Simulation summary

[PBEsol] BaCaCu4Si4 (space group Cmmm): elastic Debye temperature θD = 397.2 K
[rev-vdW-DF2] HgGaCl (space group P3m1): elastic Debye temperature θD = 92.07 K
[PBEsol] YHfRuAg (space group P4mm): elastic Debye temperature θD = 259.1 K
[PBEsol] Ir₃Cu (space group P4/mmm): elastic Debye temperature θD = 406.5 K
[optB88-vdW] ordered Ba₀.₈Ca₀.₂Te (space group R3̄m): elastic Debye temperature θD = 194.2 K
[r2SCAN] B₂AsSb (space group R3m): elastic Debye temperature θD = 562.2 K
[PBEsol] Y₃InS₆ (space group R3): elastic Debye temperature θD = 279.6 K
[PBEsol] BaB2SiSe6 (space group P1): elastic Debye temperature θD = 262.1 K
[PBEsol] MgNb2O6 (space group C2/m): elastic Debye temperature θD = 460.8 K
[PBEsol] Be₂CdZn₃Te₆ (space group P3m1): elastic Debye temperature θD = 232.4 K
[PBEsol] NaIrSe₂ (space group R3m): elastic Debye temperature θD = 210.7 K
[PBEsol] LiCd₂GaS₄ (space group I4̄2m): elastic Debye temperature θD = 259.6 K